Simulation summary

Task: estimate the LDA result for C8H6N2S6 (P2_1/c).
Answer: electron effective mass 0.75 m_e

Task: estimate the r2SCAN result for In2GaAlO6 (Cm) ((010) biaxial strain, ε = +0.5%).
Answer: strain energy 0.376 meV/atom and average of the two in-plane principal stresses (tension taken as positive) 1.452 GPa

Q: What does PET-MAD-S 1.6+D3(BJ) (machine-learned potential) give for Sn2TiS4Se2 (P3m1)?
A: The Hill-averaged shear modulus GH is 23.21 GPa, the E_VRH is 58.13 GPa, the c11 is 124.6 GPa, the c12 is 36.09 GPa, the c13 is 12.28 GPa and the c33 is 41.09 GPa.

Q: What does r2SCAN give for Cu7Cd (Fm-3m) (uniaxial [001] strain of -0.75%)?
A: The ρ is 9.205 g/cm³, the mean nearest-neighbour (NN) spacing is 2.605 Å, the shortest bond length from Cd to its first coordination sphere is 2.605 Å, the longest Cd–X distance (X = first-shell neighbor) is 2.619 Å and the average transverse strain is 0.324 %.

Q: What does AM05 give for Ca4RhAl3 (Pmm2) (remark: doubtful: it includes the strain energy of another functional's geometry)?
A: The E_form is -0.3 eV/atom.

Q: What does vdW-DF-cx give for ZrRuSi (Pnma) (remark: doubtful: it includes the strain energy of another functional's geometry)?
A: The E_form is -0.9 eV/atom.

Q: What does PET-OMAD-S (machine-learned potential) give for Ca4ZnCu5Ga2 (Amm2) (remark: without LO-TO splitting)?
A: The highest optical phonon frequency at Γ is 216 cm-1.

Task: estimate the PET-MAD-S 1.6 (machine-learned potential) result for BaAg2AlS4 (I-42m) (remark: without LO-TO splitting).
Answer: highest optical phonon frequency at Γ 433 cm-1

Task: estimate the HSE06 result for Cu4CdHgI8 (Amm2).
Answer: calculated smallest direct gap 2.057 eV

Task: estimate the MACE-MPA-0 (machine-learned potential) result for Nb6MnMg (Pm-3) (-1.6% uniaxial strain along [111]).
Answer: strain energy 1.865 meV/atom and uniaxial stress (tension positive) -2.058 GPa

Task: estimate the HISS result for Ca3Ag2Ga (P4/mmm) ((100) biaxial strain, ε∥ = +2%, ε⊥ = 0).
Answer: calculated band gap Eg 0.0 eV

Task: estimate the rev-vdW-DF2 result for SAsF3 (Pnma) (remark: doubtful: it relaxed to a cell whose proportions differ from the given one's by over 8%).
Answer: cell volume per atom 21 Å³/atom

Q: What does r2SCAN+D3(BJ) give for HfMoSe4 (Cm)?
A: The cell volume per atom is 22 Å³/atom.

Q: What does PBEsol give for FeCo2Ni5 (Cmmm)?
A: The net spin moment is 1.1 μ_B/atom.

Task: estimate the PET-MAD-S 1.6 (machine-learned potential) result for Al4GeSb2Se (I-42m) (remark: without LO-TO splitting).
Answer: highest optical phonon frequency at Γ 369 cm-1

Task: estimate the vdW-DF result for Cs3NbO4 (Imm2) (-0.75% biaxial strain in the (001) plane).
Answer: strain energy 0.490 meV/atom and average of the two in-plane principal stresses (tension taken as positive) -0.335 GPa